Computed values

formula & system & theory & remark & result \\
\hline
2×1-reconstructed Si(100) slab with both atoms of every dimer singly Cl-terminated & surface Si atom (bonded to 3 Si, and to N of the adsorbate; 1.8 Å below the adsorbate-free surface's top heavy atom; one of 2 alike) beside reacted Sn(NMe2)4 (split into C4H12Cl2N2Sn (with Cl2 from the slab, with no bond to the surface) and 2 × C2H6N (on Si)), θ = 0.85 nm⁻² & PBEsol ΔSCF on r2SCAN+rVV10 geometries & its lab check passed, but had no case like this; other products may be lower & Si 2p3/2 XPS binding energy referred to the vacuum level of the surface before adsorption and calibrated to a single measured peak 105.44 eV; silicon 2p3/2 core-electron binding energy shift (ΔCEBE) from the same level in the substrate 0.44 eV \\
model structure 2 for the SiO$_2$-on-Si(001) system & Si atom (bonded to 1 H at 1.65 Å, 1 O at 1.72 Å and 3 Si at 2.39 to 2.43 Å; bonded to the added H; 2.1 Å into the Si from the interface) at interstitial H (charge -1; 3.1 Å into the Si from the interface) in a stack & PBEsol ΔSCF on HSE06 geometries & atoms' shifts narrowly missed their lab check; one small model of the interface; the frozen core made Si's shifts 12% too large in test molecules & Si 2p core-level binding-energy shift ΔE$_B$ from the average peak position inside the pristine silicon 0.24 eV; silicon 2p chemical shift excluding final-state screening, referred to the average photoemission line inside the Si without the defect 0.09 eV; Si 2p final-state shift, referenced to the mean peak position in the interior of the pristine Si 0.15 eV \\
Y/Ta co-substituted Hf$_{0.5}$Zr$_{0.5}$O$_2$ (monoclinic, P21/c) with cation fractions of 3.12% and 3.12%, respectively & σ = 0, single SQS configuration, Hf$_{15}$Zr$_{15}$YTaO$_{64}$ & r2SCAN+rVV10 & - & mean q$_B$(Y) 2.24 e; mean q$_B$(Hf) 2.72 e; mean q$_B$(Zr) 2.68 e; mean q$_B$(Ta) 3.04 e; mean q$_B$(O) -1.35 e \\
clean TiN (100) facet & reaction [C2H3O2]* + Mo(NtBu)2(NMe2)2 → NMe2* + [C2H3O2]Mo(NtBu)2(NMe2)* (Mo(NtBu)2(NMe2)2 = bis(tert-butylimido)bis(dimethylamido)molybdenum) at a full inhibitor layer of acetic acid (bound by AcOH → C2H3O2* + ½ H2; 5.6 per nm²), in-plane cell area 1.78 nm² & rev-vdW-DF2//r2SCAN+rVV10 & not checked against measurements; from a constrained structure, not a true saddle; its electronic state is in doubt & activation barrier from the adsorbed state 4.21 eV \\
dissociative electron capture by gaseous SbF$_2$Br to give SbFBr + F⁻ & - & B2GP-PLYP-D3(BJ)//ωB97X-D3(BJ) & not checked against measurements & minimum energy thermochemically required for the reaction at 0 K 1.36 eV \\
gas-phase reaction InMe2(tBu) → InMe2 + tBu & - & PBE0-D3(BJ) & - & interatomic distance from indium to the carbon atom of the leaving ligand in the reactant 2.205 Å; total Mayer-Wiberg bond order to the leaving ligand 0.76; relaxed bond stiffness (inverse compliance) of the bond being cleaved 162 N/m; Q$_{Bader}$(L), L = leaving ligand, reactant geometry -0.39 e; electronic dissociation energy with fragments kept at their geometries in the reactant 245 kJ/mol \\
a-Si$_3$N$_4$ with an areal density of 4.3 per nm² for NH$_2$ and 4.3 per nm² for NH & reaction [C5H7O2]* + Ru(PhEt)(Et-chd) → [C5H7O2]Ru(PhEt)* + Et-chd (Ru(PhEt)(Et-chd) = (1-ethyl-1,4-cyclohexadiene)(ethylbenzene)ruthenium) at a full inhibitor layer of acetylacetone (enol) (bound by Hacac + NH2* → C5H7O2* + NH3; 3.4 per nm²), less one molecule per cell,, in-plane cell area 1.16 nm² & rev-vdW-DF2//r2SCAN+rVV10 & not checked against measurements; its edge-sharing tetrahedra may be unusually reactive; one patch of a glass that a learned potential made; the slab has a lower form & reaction energy from the separated reactants to the separated products 2.21 eV \\
dissociation of TaCl⁻ into Ta⁻ and Cl in the gas phase & - & ωB97M-V//ωB97X-D3(BJ) & not checked against measurements; includes a large, rough spin-orbit shift; an atom's spin-orbit lowering may be too small & dissociation energy at 0 K 5.63 eV \\
gas-phase dissociation ScMe2(OH) → ScMe(OH) + CH3 & - & ωB97M-V//ωB97X-D3(BJ) & not checked against measurements & bond dissociation energy D_0 2.97 eV \\
amorphous phase of In-Ga-Zn-O with 3:1:1 cation stoichiometry & O atom (neighbours Ga at 1.81 Å (which has 4 O), In at 2.08 Å (6 O), In at 2.17 Å (5 O)), melt-quench model no. 4, without defects & LAK ΔSCF on r2SCAN geometries & not checked against measurements; a learned potential made the glass & ΔBE(O 1s) relative to the O mean in the defect-free film -0.11 eV \\
wurtzite AlN & $\mathrm{As_{N}}$, defect charge +3, electron spin 1/2, point symmetry ~C1 & DD-PBE0 on HSE06 geometries & - & summed spin population Σρ(Al) 0.15 electrons; summed spin population Σρ(As) 0.51 electrons; summed spin population Σρ(N) 0.34 electrons \\
wurtzite Al0.67Sc0.33N with Ga on 8.33% of the cation sites & (0001) film at -1% biaxial strain, one quasi-random Al28Sc16Ga4N48 cell, lowest unconstrained path found for polarization reversal in 48 formula units & GGA-PBEsol & not checked against measurements & barrier height for polarization switching 70.5 meV per formula unit \\